We ran r2SCAN+rVV10 with HSE06 band edges on NbSb2(001) deposited on rhombohedral Ga2O3(01-12) (remark: this method failed a lab check: a barrier's change between two metals on one substrate) and found that its electron Schottky barrier is 0.292 eV and its hole Schottky barrier is 4.34 eV.

When Ag(111) grown on Ba5Sb4(201), fit 2 is calculated with r2SCAN+rVV10, the minimum interfacial distance is 2.77 Å and the interface dipole Δ is 1.63 eV.